Formula  Space group  Functional  Result
Rb5IrO6  C2/m  r2SCAN  magnetization M 0.17 Bohr magnetons per atom
BiTiNbO$_6$  P1  r2SCAN  slope of E$_g$ versus pressure -19.2 meV/GPa; calculated volume deformation potential of the band gap a$_V$ 2.21 eV; bulk modulus under hydrostatic loading 115 GPa
V$_2$Mn$_4$Zn$_3$C$_3$  C2/c  r2SCAN  mean atomic volume 11.6 Å^3/atom
CsSrCrCl$_6$  P312  r2SCAN+U+rVV10  valence band edge splitting ΔE$_v$ between spin channels 0.19 eV; E$_{CBM}$(opposite spin) − E$_{CBM}$ 1.35 eV
Ba3Al2Sn2  Immm  r2SCAN  ħω_p 1.95 eV; square root of the mean-square Fermi velocity 3.86 ×10⁵ m/s; ρ·λ 52.2 ×10⁻¹⁶ Ω m²; smallest principal plasma frequency 0.64 eV; highest plasma frequency ω$_p$ in any direction 2.59 eV; electrical resistivity times electron mean free path (ρ·λ) for transport along the best axis 30.3 ×10⁻¹⁶ Ω m²
CaHf$_2$Pd$_9$  P4/mmm  r2SCAN  unscreened Drude plasma energy 3.53 eV; lowest bulk plasmon energy 9.56 eV; solar absorptivity of the opaque material 48 %; visible light transmission (VLT) through a 10 nm film 11 %; spectral extent of optical hyperbolicity 0.00 eV; mean imaginary part of the interband dielectric function from 800 to 2500 nm 13
Tl$_2$HfTe$_3$O$_{12}$  R$\bar{3}$m  r2SCAN shifted to the HSE06 gap  n$_o$(589 nm) 1.98; index of refraction along c at a wavelength of 589 nm 2.02
K$_2$SnF$_4$  Fdd2  r2SCAN with spin–orbit coupling  valence-band spin splitting 0.00 meV; coefficient α of the SOC-induced valence-band spin splitting 0.10 eV Å; spin-splitting energy ΔE (CB) 3 meV